the gas-phase addition VOCl3 + N2H4 → V(NH2NH)(OH)Cl3 / ωB97M-V//ωB97X-D3(BJ) (remark: not checked against measurements) / enthalpy of reaction at 298 K 35.8 kJ/mol / reaction free energy ΔG at 100 °C and 1 bar 99.3 kJ/mol / reaction free energy ΔG at 200 °C and 1 bar 116.1 kJ/mol / reaction free energy ΔG at 300 °C and 1 bar 132.7 kJ/mol / reaction free energy ΔG at 400 °C and 1 bar 148.9 kJ/mol
gas-phase reaction cyclo[CH2CHCHCH2CHCHCHCH] → cyclo[CCCH2CHCHCH2CHCH] + H2 / optB88-vdW//PBE0-D3(BJ) (remark: not checked against measurements) / reaction enthalpy at 298 K 205.8 kJ/mol
gas-phase reaction BH2N(C(CH3)(NCH(CH3)2))(CH(CH3)2) → BH2N(C(CH3)(NCHCH3))(CH(CH3)2) + CH3 / ωB97M(2)//PBE0-D3(BJ) (remark: not checked against measurements) / reaction enthalpy at 298 K 332.7 kJ/mol
gas-phase protolysis Ni(CH2CHCH2)Cp + CH3OH → Ni(CH3O)Cp + CH3CHCH2 / PBE0-D3(BJ)//ωB97X-D3(BJ) (remark: the same calculation in ωB97M-V missed its lab check on transition metals' reaction enthalpies) / enthalpy of reaction at 298 K 14.1 kJ/mol